First-principles data

## TiPtZn (P4/nmm, no. 129)
PBEsol results
cell volume per atom: 15.3 Å3/atom

## Ra2LaRuO6 (Fm-3m)
r²SCAN results
remark: not the ground state
cell volume per atom: 16.2 Å3/atom